Calculated properties

## NaCd2OsO6 (sodium cadmium osmium oxide) (space group P21/c, #14)
r2SCAN meta-GGA results
mean Bader charge (Na): 0.88 e
mean Bader charge (Cd): 1.36 e
mean Bader charge (Os): 2.78 e
mean Bader charge (O): -1.06 e

## Pd7GaAs2Te2 (space group I4/mmm)
r2SCAN meta-GGA results
mean Bader charge (Pd): -0.17 e
mean Bader charge (Ga): 0.66 e
mean Bader charge (As): 0.16 e
mean Bader charge (Te): 0.12 e

## Ba3CoTa2O9 (barium cobalt tantalum oxide) (space group P-3m1, #164)
r2SCAN+U results
mean Bader charge (Ba): 1.59 e
mean Bader charge (Co): 1.44 e
mean Bader charge (Ta): 2.94 e
mean Bader charge (O): -1.35 e

## ZrFeAs (zirconium iron arsenide) (space group I4/mmm, #139)
r2SCAN meta-GGA results
mean Bader charge (Zr): 1.45 e
mean Bader charge (Fe): 0.09 e
mean Bader charge (As): -1.54 e

## C11H12ClO4P (space group P-1, #2)
r2SCAN+rVV10 results
mean Bader charge (C): 0.11 e
mean Bader charge (H): 0.08 e
mean Bader charge (P): 3.57 e
mean Bader charge (O): -1.35 e
mean Bader charge (Cl): -0.24 e

## Mn2Fe3Nb(PO4)6 (space group R3, #146)
r2SCAN+U results
mean Bader charge (Mn): 1.64 e
mean Bader charge (Fe): 2.07 e
mean Bader charge (Nb): 2.99 e
mean Bader charge (P): 3.90 e
mean Bader charge (O): -1.50 e

## Sr2Zn2Sb3 (strontium zinc antimonide) (space group C2/m, #12)
r2SCAN+rVV10 results
mean Bader charge (Sr): 1.40 e
mean Bader charge (Zn): 0.28 e
mean Bader charge (Sb): -1.12 e

## Ti2Nb3Si4 (titanium niobium silicide) (space group P21/c, #14)
r2SCAN meta-GGA results
mean Bader charge (Ti): 1.33 e
mean Bader charge (Nb): 0.76 e
mean Bader charge (Si): -1.24 e

## Sc6MnZn5 intermetallic (space group Immm, #71)
r2SCAN meta-GGA results
mean Bader charge (Sc): 1.42 e
mean Bader charge (Mn): -1.19 e
mean Bader charge (Zn): -1.46 e

## FrBiO3 (francium bismuth oxide) (space group R-3, #148)
r2SCAN meta-GGA results
mean Bader charge (Fr): 0.89 e
mean Bader charge (Bi): 2.53 e
mean Bader charge (O): -1.14 e

## Fe3Ir (space group P4/mmm)
r2SCAN meta-GGA results
mean Bader charge (Fe): 0.38 e
mean Bader charge (Ir): -1.13 e

## TiTaTe4 (space group P2/m)
r2SCAN+rVV10 results
mean Bader charge (Ti): 1.45 e
mean Bader charge (Ta): 1.37 e
mean Bader charge (Te): -0.71 e

## Mn3GeN (space group I4/mcm, #140)
r2SCAN meta-GGA results
mean Bader charge (Mn): 0.85 e
mean Bader charge (Ge): -0.91 e
mean Bader charge (N): -1.65 e

## La2Zn3 intermetallic (space group Fdd2, #43)
r2SCAN meta-GGA results
mean Bader charge (La): 1.14 e
mean Bader charge (Zn): -0.76 e

## Fe2V3P6O24Te (space group P1, #1)
r2SCAN+U results
mean Bader charge (Fe): 1.58 e
mean Bader charge (V): 2.17 e
mean Bader charge (P): 3.90 e
mean Bader charge (O): -1.48 e
mean Bader charge (Te): 2.56 e

## CaScMgPt2 intermetallic (space group I-4m2, #119)
r2SCAN meta-GGA results
mean Bader charge (Ca): 1.44 e
mean Bader charge (Sc): 1.53 e
mean Bader charge (Mg): 1.51 e
mean Bader charge (Pt): -2.24 e

## Ca7SBr12 (space group R-3, #148)
r2SCAN+rVV10 results
mean Bader charge (Ca): 1.55 e
mean Bader charge (S): -1.53 e
mean Bader charge (Br): -0.78 e

## PtGa2Al6 (space group Immm)
r2SCAN meta-GGA results
mean Bader charge (Pt): -4.57 e
mean Bader charge (Ga): -2.55 e
mean Bader charge (Al): 1.61 e

## MgAg2Ga (space group Fm-3m)
r2SCAN meta-GGA results
mean Bader charge (Mg): 1.60 e
mean Bader charge (Ag): -0.76 e
mean Bader charge (Ga): -0.09 e

## Na2Pb2USe6 (sodium lead uranium selenide) (space group C2/m, #12)
r2SCAN+rVV10 results
mean Bader charge (Na): 0.86 e
mean Bader charge (Pb): 0.96 e
mean Bader charge (U): 1.99 e
mean Bader charge (Se): -0.94 e

## RbCdMnCl5 (space group C2/c)
r2SCAN+U+rVV10 results
mean Bader charge (Rb): 0.88 e
mean Bader charge (Cd): 1.24 e
mean Bader charge (Mn): 1.42 e
mean Bader charge (Cl): -0.71 e

## CaPtP (calcium platinum phosphide) (space group I41md, #109)
r2SCAN meta-GGA results
mean Bader charge (Ca): 1.46 e
mean Bader charge (Pt): -0.91 e
mean Bader charge (P): -0.55 e

## C14 Laves phase Na2Ba (space group P63/mmc, #194)
r2SCAN meta-GGA results
mean Bader charge (Ba): -0.12 e

## LaSc5Zn4 intermetallic (space group P4/mmm, #123)
r2SCAN meta-GGA results
mean Bader charge (La): -0.23 e
mean Bader charge (Sc): 1.30 e
mean Bader charge (Zn): -1.56 e

## Ti3Ir2Ga intermetallic (space group P4/mmm, #123)
r2SCAN meta-GGA results
mean Bader charge (Ti): 1.38 e
mean Bader charge (Ir): -1.57 e
mean Bader charge (Ga): -0.99 e

## Cr2TaTe6 (chromium tantalum telluride) (space group C2/m, #12)
r2SCAN+rVV10 results
mean Bader charge (Cr): 0.95 e
mean Bader charge (Ta): 1.42 e
mean Bader charge (Te): -0.55 e

## TlAgTiF6 (thallium silver titanium fluoride) (space group P3, #143)
r2SCAN meta-GGA results
mean Bader charge (Tl): 0.94 e
mean Bader charge (Ag): 0.82 e
mean Bader charge (Ti): 2.53 e
mean Bader charge (F): -0.71 e

## Y3Ir2Zn intermetallic (space group P4/mmm, #123)
r2SCAN meta-GGA results
mean Bader charge (Y): 1.64 e
mean Bader charge (Ir): -1.89 e
mean Bader charge (Zn): -1.13 e

## Y2CoNi (space group P21/m)
r2SCAN meta-GGA results
mean Bader charge (Y): 1.48 e
mean Bader charge (Co): -1.44 e
mean Bader charge (Ni): -1.52 e

## ZrCuZn2 intermetallic (space group F-43m, #216)
r2SCAN meta-GGA results
mean Bader charge (Zr): 1.41 e
mean Bader charge (Cu): -0.73 e
mean Bader charge (Zn): -0.34 e

## Sr2InSn6 intermetallic (space group Immm, #71)
r2SCAN meta-GGA results
mean Bader charge (Sr): 1.33 e
mean Bader charge (In): 0.11 e
mean Bader charge (Sn): -0.46 e

## Mg2RhCu3 intermetallic (space group R-3m, #166)
r2SCAN meta-GGA results
mean Bader charge (Mg): 1.57 e
mean Bader charge (Rh): -1.72 e
mean Bader charge (Cu): -0.47 e